- a-InGaZnO₄ at a low density of 5.53 g/cm³, O atom (bonded to 3 In and 1 Ga at 2.11 to 2.23 Å), defect-free quenched configuration #8: r²SCAN (remark: such values missed their lab check; a learned potential made the glass) ¹⁷O quadrupolar coupling constant C_Q -2.26 MHz, quadrupole asymmetry parameter η 0.71